[r2SCAN+rVV10 with HSE06 band edges] tetragonal LiO₂Rb₅Te in P4/mmm, No. 123, Rb antisite on the Li site, under the most favorable growth conditions for the defect: charge-state +1 formation energy (EF at the VB maximum) = 0.10 eV, charge-state 0 formation energy (EF at the VB maximum) = 0.80 eV
[r2SCAN with spin–orbit coupling] Y8Co in P-62m: orbital moment μL of Co for spins parallel to the c axis = 0.052 μ_B
[HSE] O₅₇.₁₄Al₂₈.₅₇Mg₁₄.₂₉ glass, Cr on the Mg site (Cr_Mg), averaged over sites (remark: this method failed its lab check; a learned potential made the glass): charge-state transition level (2+/1+) referenced to the VBM = 0.95 eV, charge-state transition level (2+/1+) under the CBM = 4.23 eV, charge-state transition level (1+/0) referenced to the VBM = 2.82 eV, charge-state transition level (1+/0) under the CBM = 2.36 eV, charge-state transition level (3+/1+) referenced to the VBM = 0.53 eV, charge-state transition level (3+/1+) under the CBM = 4.65 eV
[r²SCAN] SrLaIr4 in F-43m, 193Ir Mössbauer spectrum: QS(Ir) = -3.49 mm/s, main component Vzz of the EFG tensor at Ir = -22.7 ×10²¹ V/m², Ir quadrupolar asymmetry parameter ηQ = 0.00
[r2SCAN with HSE06 band edges] Ga3O3(PO4) in R3m, Cl on O's site, site 9b at 0.21 0.79 0.77, in the growth that favours it most: formation energy with the Fermi level at midgap = 0.61 eV
[r2SCAN+rVV10] ReOBr₄ in I4/m: lowest-energy plasmon = 2.45 eV, transparency window width above the plasmon energy = 0.00 eV, visible light transmission (VLT) through a 10 nm film = 52 %
[r²SCAN] Cu2HgSiSe2S2 in C2: RMS atomic displacement (S, a axis, 298 K) = 0.093 Å, u_rms(S) along b at 298 K = 0.099 Å, square root of the c-axis mean-square displacement (MSD) of S at 298 K = 0.100 Å
[r2SCAN with HSE06 band edges] VBa₂N₃ in Cmce, K on the Ba site (K_Ba), Wyckoff site 8f, x = 0, y = 0.06, z = 0.15, optimal growth conditions for forming this defect: formation energy with the Fermi level at midgap = 0.36 eV
[r2SCAN with spin–orbit coupling] BaCaGe in Pnma, electrons (remark: The undoped crystal's own electrons and holes change the coefficient by 10 μV/K or more up to 10¹⁸ per cm³ at 600 K and up to 10¹⁹ at 900 K, and the second set's often at heavier doping and lower temperature too. Those values hang on the gap, and on giving electrons and holes the same relaxation time. r2SCAN usually makes a gap too narrow. HSE06 gives these bands a gap of 0.68 eV): peak relaxation-time-normalized power factor at 600 K = 10 ×10¹⁰ W/(m K² s), peak relaxation-time-normalized power factor at 900 K = 18 ×10¹⁰ W/(m K² s)
[r2SCAN with spin–orbit coupling] Sr2AgSbO6 in P21/c (remark: The undoped crystal's own electrons and holes change the coefficient by 10 μV/K or more up to 10¹⁸ per cm³ at 900 K, and the second set's often at heavier doping and lower temperature too. Those values hang on the gap, and on giving electrons and holes the same relaxation time. r2SCAN usually makes a gap too narrow): thermopower S (undoped, T = 900 K) = -237 μV K⁻¹
[r2SCAN with spin–orbit coupling] Fe₂MnBa₃O₈ in P3̄m1: orbital moment μL of Mn for spins parallel to the c axis = -0.014 μ_B, orbital moment μL of Fe for spins parallel to the c axis = 0.014 μ_B, μ_orb of Mn (spins ∥ a) = -0.014 μ_B, μ_orb of Fe (spins ∥ a) = 0.014 μ_B
[r2SCAN with spin–orbit coupling] Ti3Co2Zn3 in P-62m: magnetocrystalline anisotropy K = -0.18 MJ/m³, MCA energy = -0.063 meV per magnetic atom
[r²SCAN] PdAuAl in P-1: Pd quadrupolar asymmetry parameter ηQ = 0.12, main component Vzz of the EFG tensor at Au = -11.9 ×10²¹ V/m², Au quadrupolar asymmetry parameter ηQ = 0.72
[r²SCAN] Cu2HgSiTe2S2 in C2: RMS atomic displacement (Si, a axis, 298 K) = 0.090 Å, u_rms(Si) along b at 298 K = 0.092 Å, square root of the c-axis mean-square displacement (MSD) of Si at 298 K = 0.093 Å, RMS atomic displacement (Te, a axis, 298 K) = 0.105 Å, u_rms(Te) along b at 298 K = 0.100 Å, square root of the c-axis mean-square displacement (MSD) of Te at 298 K = 0.101 Å
[r²SCAN] AuCu₁₄Ni in Amm2: main component Vzz of the EFG tensor at Au = -8.70 ×10²¹ V/m², Au quadrupolar asymmetry parameter ηQ = 0.47, magnitude of e²qQ/h at the Au site = 115 MHz, max. NQR freq. (Au) = 59.6 MHz
[r2SCAN with spin–orbit coupling] PtNiLa in P6̄m2: orbital moment μL of Ni for spins parallel to the c axis = 0.077 μ_B, orbital moment μL of Pt for spins parallel to the c axis = 0.055 μ_B, μ_orb of Ni (spins ∥ a) = 0.018 μ_B, μ_orb of Pt (spins ∥ a) = 0.025 μ_B
[r2SCAN+rVV10 with HSE06 band edges] rhombohedral Bi(0001) deposited on cubic PbSe(111) (remark: this method failed a lab check: a barrier's change between two metals on one substrate): n-type SBH = -0.07 eV
[r2SCAN+rVV10] ZnMgSe₂ in Pmn2₁: root-mean-square displacement of Mg along one axis at 298 K = 0.121 Å, root-mean-square displacement of Zn along one axis at 298 K = 0.119 Å, root-mean-square displacement of Se along one axis at 298 K = 0.108 Å
[r2SCAN+rVV10] AuSrSbSe₃ in P2₁/m: main component Vzz of the EFG tensor at Au = 30.2 ×10²¹ V/m², Au quadrupolar asymmetry parameter ηQ = 0.30
[r2SCAN with spin–orbit coupling] CsNa2MnO4 in I-42m: magnetocrystalline anisotropy K = -0.011 MJ/m³, MCA energy = -0.0091 meV per magnetic atom
[r²SCAN] CoFeSi in P3̄m1: N(EF) = 0.21 per eV per atom
[r²SCAN] Al₉Pt₂Mg in I4₁/amd: main component Vzz of the EFG tensor at Pt = 6.23 ×10²¹ V/m², Pt quadrupolar asymmetry parameter ηQ = 0.96
[HSE] rock-salt lead(II) telluride, Pb vacancy (V_Pb): charge-state transition level (2+/2−) referenced to the VBM = 0.11 eV, charge-state transition level (2+/2−) under the CBM = 1.04 eV
[r²SCAN] BiY₂ in I4/mmm: Curie transition temperature = 245 K, mean-field transition temperature TMF = 499 K, Curie–Weiss temperature = 499 K, spin wave stiffness D = 364 meV Å², exchange stiffness coefficient = 2.0 pJ/m